Simulation summary

When the (112̄0) surface of YNiCuZn intermetallic in R3m, rhombohedral (8.3 Å film) is calculated with HSE06, the calculated band gap is 0.00 eV. We ran MACE-MPA-0 (machine-learned potential) on VTaGe (vanadium tantalum germanide) in P6̄2m, hexagonal and found that its elastic constant C44 is 119.7 GPa, its highest zone-centre vibration of the computed cell is 296.8 cm⁻¹, its Poisson's ratio (Hill average) is 0.294, its longitudinal speed of sound in a polycrystal is 5.356 km/s, its transverse speed of sound in a polycrystal is 2.892 km/s and its elastic Debye temperature is 388.3 K. When a (0001) film of Ti₆Al₂O (titanium aluminum oxide) (about 9 Å thick (on the ordered crystal's own axes)) is calculated with PBEsol, the lattice constant a is 5.738 Å, the mean distance to the nearest neighbour is 2.228 Å and the height between the outermost atoms is 7.147 Å. We ran PBEsol on a neutral Te vacancy (8-fold site) in Y7Au2Te2 in Imm2 (33-atom cell, from the pure elements) and found that its defect formation energy is 4.20 eV. We ran HSE06 on As_Fe in tetragonal Fe₂B (1 in 16) (remark: doubtful: the cell isn't fully relaxed) and found that its density of states within about 0.4 eV of the Fermi level is 0.275 states/eV per atom, its spin polarisation near the Fermi level is -31.42 %, its net spin moment of the cell is 40.87 μB and its largest spin moment on one atom is 3.075 μB. When Hf₃Co₂Ni₂Si₅ (hafnium cobalt nickel silicide) in Pmm2, orthorhombic is calculated with AM05, the density of states within about 0.4 eV of the Fermi level is 0.584 states/eV per atom. When the (010) surface of MgBi₂O₄ (magnesium bismuth oxide) in C2/m, monoclinic (5.0 Å film) is calculated with HSE06, the calculated band gap is 2.53 eV. We ran r2SCAN+SOC on Cd_Ta in TaMoN (tantalum molybdenum nitride) in P4/nmm, tetragonal (1 in 8) and found that its substitution energy is 3.53 eV.